PBEsol, with the gap widened to HSE06's run on MgSnN2 (I-42d, #122) finished: electronic permittivity with the gap widened to HSE06's = 5.4, static permittivity with the gap widened to HSE06's = 9.4
PBEsol, with the gap widened to HSE06's run on ZnGa2SiSb4 (I-42m), carriers: both finished: electronic permittivity with the gap widened to HSE06's = 13.7, static permittivity with the gap widened to HSE06's = 14.6
PBEsol, with the gap widened to HSE06's run on NaB3C (Pnma, #62), carriers: electrons finished: electronic permittivity with the gap widened to HSE06's = 6.4, static permittivity with the gap widened to HSE06's = 8.4
PBEsol, with the gap widened to HSE06's run on ZnBe3Se4 (I-42m, #121), carriers: holes finished: electronic permittivity with the gap widened to HSE06's = 5.7, static permittivity with the gap widened to HSE06's = 8.0
PBEsol, with the gap widened to HSE06's run on BaBi2O6 (P-31m, #162) finished: electronic permittivity with the gap widened to HSE06's = 3.8, static permittivity with the gap widened to HSE06's = 12.1
PBEsol, with the gap widened to HSE06's run on Zn2AlSbS2 (Cmc2_1, #36), carriers: electrons finished: electronic permittivity with the gap widened to HSE06's = 6.8, static permittivity with the gap widened to HSE06's = 10.1
PBEsol, with the gap widened to HSE06's run on Ba2Sn4Te5S (P-3m1), carriers: both finished: electronic permittivity with the gap widened to HSE06's = 18.0, static permittivity with the gap widened to HSE06's = 277.7
PBEsol, with the gap widened to HSE06's run on chalcopyrite BeSiN2 (I-42d), carriers: holes finished: electronic permittivity with the gap widened to HSE06's = 4.1, static permittivity with the gap widened to HSE06's = 8.2